[r²SCAN] BaBiIO6 [P312]: energy of formation = -1.31 eV per atom
[r2SCAN+rVV10] monoclinic Mg3In2I8 [C2/m]: mean Bader charge (Mg) = 1.68 e, mean Bader charge (In) = 0.67 e, mean Bader charge (I) = -0.80 e
[r²SCAN] rhombohedral Ta2Be17 [R-3m]: unscreened plasma energy of free electrons = 4.48 eV, least unscreened plasma energy over polarisations = 4.37 eV, lowest plasmon = 20.34 eV, sunlight absorbed by an opaque piece = 44 %, daylight through a 10 nm film = 26 %, width of hyperbolic range = 0.00 eV
[r²SCAN] hexagonal Ca2MgCu3 [P63/mmc]: field gradient Vzz (Ca) = 0.45 ×10²¹ V/m², field gradient's asymmetry (Ca) = 0.00, quadrupole coupling size (Ca) = 0.440 MHz, highest NQR line (Ca) = 0.094 MHz, field gradient Vzz (Mg) = -0.60 ×10²¹ V/m², field gradient's asymmetry (Mg) = 0.00
[r²SCAN] orthorhombic La2RuAu [Amm2]: elastic constant (C11) = 82.3 GPa, elastic constant (C12) = 60.4 GPa, elastic constant (C13) = 53.7 GPa, elastic constant (C22) = 91.7 GPa, elastic constant (C23) = 43.7 GPa, elastic constant (C33) = 99.3 GPa
[r²SCAN] SrCa2Pd8Pt [R-3m]: field gradient Vzz (Sr) = 5.91 ×10²¹ V/m², field gradient's asymmetry (Sr) = 0.00, quadrupole coupling size (Sr) = 43.6 MHz, highest NQR line (Sr) = 7.27 MHz, field gradient Vzz (Ca) = 0.61 ×10²¹ V/m², field gradient's asymmetry (Ca) = 0.00
[r2SCAN+rVV10] michenerite (BiPdTe): absorption of a small sphere in water (400 to 700 nm) = 12 μm²/μm³, absorption of a small sphere in water (700 to 1350 nm) = 4.6 μm²/μm³
[r²SCAN] BaNiRhGe2 [I-4m2]: quadrupole coupling size (Ge) = 12.0 MHz, highest NQR line (Ge) = 2.00 MHz
[r²SCAN] tetragonal Pd6CuGa [P4/mmm]: interband ε2 (0.5 eV) = 103, interband ε2 (0.75 eV) = 65, interband ε2 (1 eV) = 28, interband ε2 (1.25 eV) = 24, interband ε2 (1.5 eV) = 23, interband ε2 (2 eV) = 19
[r²SCAN] Mg2PtAl6 [P-3m1]: states at Fermi level with spin-orbit coupling = 0.32 per eV per atom, cohesive energy with spin-orbit coupling = 3.61 eV/atom
[r2SCAN+rVV10] K2PdAt4 [P4/mmm]: energy above hull = 60 meV/atom, density = 5.57 g/cm³, formation energy with spin-orbit coupling = -0.762 eV/atom
[r2SCAN shifted to the HSE06 gap with spin–orbit coupling] rhombohedral Tl2InSbBr6 [R3]: calculated onset above band gap = 0.03 eV, onset of direct absorption at 10 per μm = 2.56 eV, direct absorption at 589 nm = 0.00 per μm, efficiency of an ideal solar cell 0.5 μm thick by direct absorption = 18.9 %
[r²SCAN] AgRuSbO6 [C2/c]: electrons per atom (filled shells, Ag 4d) = 9.4, band centre from the Fermi level (filled shells, Ag 4d) = -2.80 eV, electrons per atom (filled shells, Ru 4d) = 5.5, band centre from the Fermi level (filled shells, Ru 4d) = -4.35 eV, electrons per atom (filled shells, Sb 5s) = 0.7, band centre from the Fermi level (filled shells, Sb 5s) = -8.43 eV
[r²SCAN] cubic CuNbF6 [Fm-3m]: elastic constant (C11) = 69.3 GPa, elastic constant (C12) = 40.9 GPa, elastic constant (C44) = 5.3 GPa
[r²SCAN] tetragonal YMg4Pd2 [P42/mnm]: permittivity at 633 nm (ε1) = -10, permittivity at 633 nm (ε2) = 11
[r²SCAN] rhombohedral NaY2TaO6 [R3]: electron density of states mass = 13 m_e, effective density of conduction states at 300 K = 1.2e+21 per cm³, distance to the next conduction band = 0.03 eV, hole mass = 12 m_e, hole density of states mass = 30 m_e, effective density of valence states at 300 K = 4.1e+21 per cm³
[HSE] rhombohedral HgNi2TeO6 [R3]: sizes of the largest moments within atomic spheres (Ni) = 1.72 μB
[r2SCAN+U+rVV10] monoclinic chromous bromide (CrBr2) [C2/m]: elastic constant (C46) = 3.4 GPa
[HSE] orthorhombic Mg2Pt5Si [Pbam]: calculated band gap with spin-orbit coupling = 0.00 eV
[r²SCAN] tetragonal Mg3RhAu2 [P4/mmm]: states at the Fermi level = 0.28 per eV per atom
[r2SCAN+rVV10 shifted to the HSE06 gap] tetragonal KNdTe4 [P4/nbm]: refractive index at long wavelengths = 3.01, electronic permittivity = 9.07, refractive index at 589 nm = 4.12, birefringence at long wavelengths = 0.838, birefringence at 589 nm = 2.003, onset of direct absorption at 1 per μm = 1.87 eV
[r²SCAN] trigonal VCrRu [P3m1]: magnetisation = 0.29 T, spin polarisation at Fermi level = 76 %
[r²SCAN] Y3GeOS [P21/m]: reflectance (450 nm) = 33 %, reflectance (550 nm) = 34 %, reflectance (633 nm) = 35 %, reflectance (650 nm) = 34 %
[r²SCAN] tetragonal HfPt6Cu [P4/mmm]: wavelength (dip in reflectance) = 700 nm, reflectance (dip in reflectance) = 53 %
[r2SCAN+rVV10] monoclinic K3FeSe3 [P21/c]: net moment = 0.00 μB per atom
[r²SCAN] rhombohedral Au4Zn2In [R-3m]: nearest neighbours (Au–Zn) = 2.58 Å, nearest neighbours (Au–In) = 2.88 Å
[r²SCAN] ScCo2As2 [P4/nmm]: interband ε2 (3 eV) = 14, interband ε2 (5 eV) = 10
[r2SCAN shifted to the HSE06 gap] monoclinic ErAc2ScO6 [P21/c]: refractive index at 589 nm (perpendicular to the ab plane) = 2.02, refractive index at 589 nm (along b) = 2.03, refractive index at 589 nm (along a) = 2.04
[r²SCAN] trigonal KMnTc2O8 [P-3m1]: reflectance (450 nm) = 19 %, reflectance (550 nm) = 11 %, reflectance (633 nm) = 19 %, reflectance (650 nm) = 21 %
[r2SCAN+U] orthorhombic V2O3F [Cmcm]: bulk modulus = 143 GPa
[r²SCAN] monoclinic Eu(OH)Br [C2/m]: volume = 20.1 Å³ per atom
[r²SCAN] orthorhombic Y5In2Si2 [Cmce]: unscreened plasma energy of free electrons = 2.34 eV, least unscreened plasma energy over polarisations = 1.53 eV, lowest plasmon = 13.47 eV, sunlight absorbed by an opaque piece = 48 %, daylight through a 10 nm film = 33 %, width of hyperbolic range = 0.00 eV